We ran r2SCAN+rVV10 on a surface Si atom (bonded to 3 Si, and to O of the adsorbate; 2.0 Å below the adsorbate-free surface's top heavy atom) beside reacted H2O2 (split into 2 × OH (on Si)) on Si(110) with a full monolayer of H, one bound to each top Si atom (0.80 nm⁻² coverage) (remark: other products may be lower) and found that its bond length Si-Si is 2.34 Å and its bond length Si-O (to the adsorbate) is 1.66 Å.